Computed values

Q: What does PBE give for a neutral N vacancy (next to 1 Ge and 2 Si) in GeSi5N8 (I-4) (28-atom cell, from the pure elements)?
A: The ΔE_f is 3.96 eV.

Q: What does PBE give for the LaScSi (100) surface (I4/mmm) (thickness t = 8.7 Å)?
A: The average nearest-neighbor distance is 2.890 angstrom, the slab thickness d between the centres of the outermost atoms is 7.218 angstrom and the separation of the closest pair of atoms is 2.741 angstrom.

Q: What does PBE give for the tetragonal barium peroxide (001) surface (thickness t = 10.4 Å)?
A: The average nearest-neighbor distance is 1.908 angstrom, the slab thickness d between the centres of the outermost atoms is 8.471 angstrom and the separation of the closest pair of atoms is 1.500 angstrom.

Task: estimate the r2SCAN result for the (11-20) surface of WAlN2 (P3m1) (8.9 Å film).
Answer: work function Φ 3.63 eV

Q: What does revPBE+D3(BJ) give for Ca12Bi2PSb3O3 (Fmm2)?
A: The volume is 24.5 Å³/atom.

Task: estimate the r2SCAN+rVV10 result for KCNS (Pbcm).
Answer: E_form -0.59 eV per atom
Experiment gives it a formation enthalpy of -200.2 kJ/mol (298 K).

Q: What does PET-OMat-S (machine-learned potential) give for a neutral P vacancy (4-fold site) in β-tungsten diphosphide (supercell size: 36 atoms, chemical potential limit: P-rich)?
A: The ΔE_f is 2.45 eV.

Q: What does LDA give for a two-dimensional structure of ordered InBr0.5I0.5 (Amm2) (2-layer slab) (remark: doubtful)?
A: The conduction band minimum below the vacuum level is 3.33 eV.

Q: What does PBE give for CdZnGa4O8 (C2/m)?
A: The volume is 11.3 Å³/atom.

Q: What does LAK give for a neutral Si antisite on the Ti site in TiNiSi4 (R-3m) (calculated in a cell of 24 atoms)?
A: The near-Fermi-level density of states (DOS, window half-width ≈ 0.4 eV) is 0.313 states/eV per atom.

Q: What does r2SCAN give for a two-dimensional structure of PbFCl-type bismuthyl bromide (layer number N = 1)?
A: The ionization energy is 7.57 eV.
As measured, BiOBr (P4/nmm) has an ionisation energy of 5.94 eV (as-prepared powder, UPS).

Q: What does HSE06 give for Cl-site Se (site 1 of 2) in ordered NaCl0.75Br0.25 (Immm) (biaxial ε_∥ = -0.75% on (100), 16.7% Se)?
A: The computed largest eigenvalue gap in the neighborhood of the Fermi level is 2.986 eV, the computed occupied-unoccupied gap is 1.307 eV, the M_tot per cell is 1 μB and the maximum site-projected spin moment is 0.510 μB.

Task: estimate the r2SCAN result for a neutral V-on-W antisite in WVSe4 (P-6m2) (24-atom cell, from the pure elements) (remark: doubtful: it includes the strain energy of another functional's geometry).
Answer: ΔE_f -0.41 eV

Q: What does r2SCAN give for W2Mo (P-3m1)?
A: The volume is 15.8 Å³/atom.

Task: estimate the Tersoff (force field) result for Si3C5 (P-43m).
Answer: volume 9.5 Å³/atom

Task: estimate the PET-OMAD-S+D3(BJ) (machine-learned potential) result for the ordered Sc0.5In0.5N (110) surface (P4/mmm) (thickness t = 6.8 Å).
Answer: surface energy per unit area 1.61 J m-2